{"formula": "(100) facet of TiN, N/Ti-terminated, with adsorbed CHC", "case": "1.07 nm² cell", "xc": "rev-vdW-DF2", "remark": "not checked against measurements; at best metastable in rev-vdW-DF2; a forced packing, past saturation", "average formation energy per adsorbate with respect to CH₄ and H₂ gases, 11.2 adsorbates/nm² [eV]": 4.92}
{"formula": "atomic O adlayer on Al/Ni-terminated NiAl(110)", "case": "0.94 nm² cell", "xc": "RPBE//rev-vdW-DF2", "remark": "not checked against measurements; the surface itself rearranges; at best metastable in rev-vdW-DF2; may be far too high, as forms that rebuild the surface were set aside", "integral formation energy per adsorbate at 14.9 nm⁻², referred to gaseous O₂ [eV]": -2.72}
{"formula": "an adlayer of NH2 on Si-terminated PtSi(011) (axes b < a < c)", "case": "1.58 nm² cell", "xc": "rev-vdW-DF2", "remark": "not checked against measurements; lies above a mixture of thinner and denser layers in rev-vdW-DF2", "average formation energy per adsorbate with respect to NH₃ and H₂ gases, 5.7 adsorbates/nm² [eV]": -1.02, "average formation energy per adsorbate with respect to NH₃ and H₂ gases, 6.3 adsorbates/nm² [eV]": -0.92}
{"formula": "CH adsorbed on Ni(111)", "case": "0.85 nm² cell", "xc": "r2SCAN+rVV10//rev-vdW-DF2", "remark": "not checked against measurements", "average formation energy per adsorbate with respect to CH₄ and H₂ gases, 15.3 adsorbates/nm² [eV]": 1.68}
{"formula": "CH₂CHCH₂ adsorbed on Co(0001)", "case": "0.85 nm² cell", "xc": "r2SCAN+rVV10//rev-vdW-DF2", "remark": "not checked against measurements", "average formation energy per adsorbate with respect to CH₄ and H₂ gases, 1.2 adsorbates/nm² [eV]": 1.91}
{"formula": "(0001) facet of Ti₅Si₃, Si/Ti-terminated, with adsorbed OH", "case": "1.44 nm² cell", "xc": "RPBE//rev-vdW-DF2", "remark": "not checked against measurements; its magnetic state may differ from rev-vdW-DF2's; the program warned about an electronic state", "average formation energy per adsorbate with respect to H₂O and H₂ gases, 0.7 adsorbates/nm² [eV]": -1.76, "average formation energy per adsorbate with respect to H₂O and H₂ gases, 2.8 adsorbates/nm² [eV]": -1.50}
{"formula": "adlayer of Cp on Si-terminated HfSi(210) (axes b < c < a)", "case": "1.07 nm² cell", "xc": "RPBE//rev-vdW-DF2", "remark": "not checked against measurements", "average formation energy per adsorbate with respect to CH₄ and H₂ gases, 0.9 adsorbates/nm² [eV]": 5.89, "average formation energy per adsorbate with respect to CH₄ and H₂ gases, 1.9 adsorbates/nm² [eV]": 6.01, "average formation energy per adsorbate with respect to CH₄ and H₂ gases, 2.8 adsorbates/nm² [eV]": 6.25, "average formation energy per adsorbate with respect to CH₄ and H₂ gases, 3.7 adsorbates/nm² [eV]": 6.51}
{"formula": "Al adlayer on the Ir(211) surface", "case": "1.09 nm² cell", "xc": "RPBE//rev-vdW-DF2", "remark": "not checked against measurements", "mean formation energy per adsorbate at 16.4 per nm², against Al(s) [eV]": -0.96}